{"formula": "amorphous In-Ga-Zn-O (In:Ga:Zn = 1:1:2)", "case": "Zn atom (bonded to 4 O at 1.87 to 2.07 Å), defect-free, melt-quenched sample 8", "xc": "LAK on r²SCAN geometries", "remark": "such values missed their lab check; a learned potential made the glass", "⁶⁷Zn quadrupole coupling C_Q (eQV_zz/h) [MHz]": -24.8}
{"formula": "Si(110) surface whose outermost atoms are each bonded to one terminal H", "case": "ordered monolayer of the alkyne C20H38 (Si-H* + R-C≡CH → Si-CH=CHR*, R = octadecyl), molecules packed at 4.79 per nm², 2 to a cell", "xc": "rev-vdW-DF2", "number of gauche defects in the tails [per cell]": 0, "average number of bonds formed with the substrate [per molecule]": 1, "mean bond length between adsorbate C and surface Si [angstrom]": 1.88}
{"formula": "amorphous In-Ga-Zn-O (In:Ga:Zn = 3:2:1)", "case": "O atom (bonded to 2 In and 1 Ga at 1.82 to 2.15 Å), defect-free, melt-quenched sample 5", "xc": "r²SCAN with semicore states", "remark": "such values missed their lab check; a learned potential made the glass", "¹⁷O quadrupolar coupling constant C_Q [MHz]": 3.67}
{"formula": "fluorinated monoclinic ZrO2(-111) surface at a F coverage of 18.0 nm⁻²", "case": "ligand transfer F* + TiCl4 → Cl* + TiFCl3, which hands Cl to a top Zr atom (originally bonded to 5 F and 3 O; already with 1 Cl in place of as many F), lateral cell area of 1.33 nm²", "xc": "r²SCAN+rVV10", "remark": "the ligand ends on another atom; the starting surface has a lower form; the surface is metastable, as it has a lower form", "r(Cl-Zr) in the product, atoms meant to bond [angstrom]": 4.26}
{"formula": "free-standing (001) slab of monoclinic (P21/c) ZrO2 with 6 cation layers", "case": "2×1 in-plane supercell, bare slab, 1 Al replacing Zr plus 1 F replacing O in a 54 Å² cell, dopants one cation layer below the surface", "xc": "one-shot HSE06 on r²SCAN+rVV10 orbitals and geometries", "remark": "the same calculation in r2SCAN+rVV10 missed its lab check", "E_seg (referenced to the film center, negative if favorable) [eV per Al]": -0.606}
{"formula": "cadmium telluride (CdTe)", "case": "As_Te–P_Te complex, q = +1, point group Cs", "xc": "r²SCAN", "bond length r(P–As) at the defect centre (64-site cell, one-point Brillouin-zone sampling) [angstrom]": 2.305, "net integrated spin magnetization [μ_B]": 1}
{"formula": "gaseous Zr(NH2)2", "case": "name: diamidozirconium", "xc": "binary-encounter-Bethe (BEB) theory on G0W0 levels//ωB97X-D3(BJ)", "remark": "not checked against measurements; a ground state's spin is unsure; spin-contaminated", "total electron-impact ionization cross section at 8 eV [Å²]": 1.15, "total electron-impact ionization cross section at 10 eV [Å²]": 2.20, "total electron-impact ionization cross section at 12 eV [Å²]": 3.46, "total electron-impact ionization cross section at 15 eV [Å²]": 5.22, "total electron-impact ionization cross section at 20 eV [Å²]": 7.70, "total electron-impact ionization cross section at 30 eV [Å²]": 10.5}
{"formula": "sinoite (disilicon dinitride oxide)", "case": "Al_Si–O_N complex, charge +1, spin 1/2, about C1 symmetry, nucleus: Al with 2 O at 1.67 to 1.85 Å and 2 N at 1.78 to 1.90 Å, part of the defect, 1.9 Å from the atom with the most spin", "xc": "PBEsol on HSE06 geometries", "²⁷Al C_Q [MHz]": -13.1, "spin density integrated over the atom's Voronoi cell [electrons]": -0.003}